Simulation summary

Q: What does transition-state theory on PBEsol with r2SCAN+rVV10's prefactor give for an isolated Mg adatom at the A step of stepped Cu(111) (square microfacet) (remark: the same calculation in r2SCAN+rVV10 missed its lab check on barriers; the prefactor is assumed, and may be tenfold off)?
A: The exchange rate per path for step descent at 25 °C is 450 s⁻¹, the exchange rate per path for step descent at 100 °C is 39000 s⁻¹, the exchange rate per path for step descent at 250 °C is 6.3e+06 s⁻¹ and the exchange rate per path for step descent at 400 °C is 1e+08 s⁻¹.

Task: estimate the HSEsol result for Ga on Sb's site in zinc-blende GaSb (space group F-43m) (in its lowest form at each charge) (remark: not checked against measurements).
Answer: relaxation volume (charge state -1, electron reservoir at the VBM) -8.6 Å³, Ω_rel for q = -1 with EF at the conduction-band minimum -31.5 Å³, change in formation energy per unit tensile biaxial strain in the (001) plane for charge state -1 with the Fermi level at the valence band maximum 35 meV/%, minimum ∂E_form/∂ε over orientations, uniaxial tension along [110] with lateral relaxation, charge state -1, Fermi level at Ev -5 meV/% and strain coefficient of the formation energy (tension positive) for uniaxial loading along [110] with free lateral relaxation, most positive over orientations, charge -1, Fermi level at EV 39 meV/%

Q: What does PW6B95-D3(BJ)//ωB97X-D3(BJ) give for the homogeneous gas reaction in which GeCl₄ and Ga(CH₃)₃ swap ligands to yield GeCl₃CH₃ and Ga(CH₃)₂Cl (remark: not checked against measurements)?
A: The reaction enthalpy ΔHr (298 K) is -101.8 kJ/mol.

Q: What does RPBE//rev-vdW-DF2 give for the reaction Ta(NH3)Cp(CO)3* → TaCp(CO)3* + NH3* on N-terminated ε-TaN(10-11) (remark: this method puts whole depositions too far uphill)?
A: The reaction energy at infinite separation of the adsorbed species is -2.06 eV.

Q: What does r2SCAN+rVV10 give for a SnS-type SnGeSSe monolayer in which Ge and Se sit on the upper side and Sn and S on the lower side (uniform polarization reversal at fixed lattice, s is the path length over all atoms) (remark: not checked against measurements)?
A: The polar cation displacement in the armchair direction at s = 1.4 Å is -0.30 Å, the polar cation displacement in the armchair direction at s = 1.57 Å is -0.41 Å and the polar cation displacement in the armchair direction at s = 1.74 Å is -0.51 Å.

Task: estimate the DFT (r2SCAN) result for a Ga atom (bonded to 4 O; 2.26 Å from the defect) at an O vacancy (charge +2; the missing O was bonded to 3 Ga; nearest metals Ga at 2.3 Å, Ga at 2.3 Å, Ga at 2.9 Å, Zn at 3.0 Å and Ga at 3.0 Å) in amorphous In-Ga-Zn-O (In:Ga:Zn = 1:4:1) (remark: not checked against measurements; a learned potential made the glass; includes a lasting rearrangement of the glass; without the cell's charged background, about 0.2 eV higher per unit of positive charge; with the core hole its sign may differ).
Answer: initial-state contribution to the Ga 1s binding energy shift from the average over Ga atoms in the defect-free film 0.29 eV and initial-state contribution to the Ga 1s binding energy shift, referenced to the same atom with no defect present -0.08 eV

Q: What does HSE06 on r2SCAN+rVV10 geometries give for polar Pca2₁ HfO₂ containing La on 6.25% of cation sites together with compensating O-site vacancies on 1.56% of O sites ((111) film at -2% biaxial strain, one quasi-random Hf30La2O63 cell, uniform polarization reversal through the tetragonal structure) (remark: not checked against measurements)?
A: The switching barrier Eb is 58.4 meV per formula unit.

Q: What does r2SCAN with semicore states give for a Ga atom (bonded to 4 O at 1.78 to 1.94 Å) in amorphous oxide of In and Ga in the atomic ratio 1:5 (defect-free, quenched sample 6) (remark: such values missed their lab check; a learned potential made the glass; the sign means little, as η is near 1)?
A: The ⁷¹Ga quadrupolar coupling constant C_Q is -18.8 MHz.